Computed values

V_O in a-SnO2, E_F = E_C, 24 sampled sites capable of trapping electrons
functional: DD-PBE0
remark: a learned potential made the glass; not checked against measurements
proportion of sites with equilibrium charge state +2: 71 %
proportion of sites with equilibrium charge state 0: 29 %